transition-state theory on r2SCAN-D4//PBE0-D3(BJ) predicts that the gas-phase reaction Rh(EtCp)(C2H4)2 + H2 → RhH(C2H4)2 + EtCpH (remark: not checked against measurements; the saddle lies below the separated products; oxidative addition wasn't searched) has a log10 of the rate per molecule in s⁻¹ under 100 Pa of the co-reactant (200 °C) of -12.3, a log10 of the rate per molecule in s⁻¹ under 100 Pa of the co-reactant (300 °C) of -9.5 and a log10 of the rate per molecule in s⁻¹ under 100 Pa of the co-reactant (400 °C) of -7.5.